{"compound": "SnRa3Si3Se", "space_group": "C2/m", "method": "r2SCAN+rVV10", "bulk modulus B [GPa]": 34}
{"compound": "ordered Cd0.75Zn0.25O", "space_group": "P-43m", "method": "DFT-HSE06", "magnetic moment [Bohr magnetons per atom]": 0.00}
{"compound": "Sc5Pt2In4", "space_group": "Pbam", "system": "(011) surface", "method": "DFT-r2SCAN", "surface energy per unit area [J/m^2]": 1.42}
{"compound": "La2TlKSe4", "space_group": "R-3m", "method": "r2SCAN+rVV10", "shear modulus of elasticity [GPa]": 22, "Young's modulus [GPa]": 55}
{"compound": "Sc6Nb21C26", "space_group": "Fm-3m", "method": "DFT-r2SCAN", "bulk modulus B [GPa]": 272}
{"compound": "CuLiO2", "space_group": "P21/m", "method": "r2SCAN+U+rVV10", "calculated minimum direct band gap [eV]": 0.93}
{"compound": "InBiNa2S4", "space_group": "P2/c", "method": "r2SCAN+rVV10", "average volume per atom [Å^3/atom]": 22.1}
{"compound": "NbCrSe5", "space_group": "P21/m", "method": "r2SCAN+rVV10", "remark": "the magnetic order is undecided", "magnetic moment [Bohr magnetons per atom]": 0.41}
{"compound": "Zr3Y6N8F2", "space_group": "R-3m", "method": "r2SCAN+rVV10", "magnetic moment [Bohr magnetons per atom]": 0.00}
{"compound": "Sr2BaSiO5", "space_group": "I4/mcm", "method": "DFT-HSE06", "average volume per atom [Å^3/atom]": 14.9}
{"compound": "GaCo3WV2Ge2", "space_group": "Imm2", "method": "DFT-r2SCAN", "shear modulus of elasticity [GPa]": 101, "Young's modulus [GPa]": 260}
{"compound": "(131) WLa2O6 surface", "space_group": "Ccce", "method": "DFT-r2SCAN", "ionisation energy [eV]": 6.37}